formula, space group, case, method, remark, result
amorphous SiO2 with a surface OH density of 4.1 nm⁻², -, "band of the torsion of OH bonded to Si (the higher in wavenumber of 2 such; one mode per cell) at the reacting site after the step O-H* + HfCl4 → O-HfCl3* + HCl, A_cell = 1.5 nm²", PBEsol, "not checked against measurements; one small patch, and a learned potential made the glass; the product may have lower forms; less sure, as it couples to atoms that were held; rough, from few k-points", total in-plane IR intensity per cell (both components added) 5.2 km/mol
amorphous In-Ga oxide (In:Ga = 1:2), -, "In atom (neighbours O at 2.09, 2.11, 2.17 and 2.19 Å; H at 2.03 Å; nearest metal Ga at 2.90 Å; 1.8 Å from the defect) at an O vacancy holding one H (charge 0; as H on metal; the missing O was bonded to 2 In and 1 Ga; nearest metals In at 1.8 Å, Ga at 1.9 Å, In at 2.4 Å, Ga at 3.2 Å and Ga at 3.3 Å)", HSE06 on r²SCAN geometries, not checked against measurements; a learned potential made the glass; it may ionize in a larger cell; this method's Ga and In couplings were 30 to 70% too small in two measured radicals; the isotropic part lacks core polarization; this form is never the stable one in HSE06, A_iso(¹¹⁵In) 640 MHz; A_min(¹¹⁵In) (hyperfine principal value of smallest magnitude) 599 MHz; principal ¹¹⁵In hyperfine coupling constant of intermediate magnitude 604 MHz; largest-magnitude principal value of the ¹¹⁵In hyperfine tensor 715 MHz
YAG (Y3Al5O12), Ia-3d, P on O's site, HSE06, the host's gap may be too narrow; not checked against measurements, (3+/+) defect level above the top of the valence band 3.03 eV; (3+/+) defect level below the bottom of the conduction band 3.26 eV; (+/−) defect level above the top of the valence band 3.77 eV; (+/−) defect level below the bottom of the conduction band 2.52 eV
gaseous SeH(NHMe)⁺, -, "doublet, cation of: hydrido(methylamido)selenium", ωB97X-D3(BJ), -, net Hirshfeld charge on the Se atom 0.48 e; Hirshfeld charge of the monatomic H ligand on the Se center 0.11 e; Hirshfeld charge on the methylamido ligand 0.41 e; Hirshfeld spin on Se 0.48; spin population (Hirshfeld) of the terminal hydrogen attached to the central selenium 0.01; Hirshfeld spin population on the methylamido ligand 0.51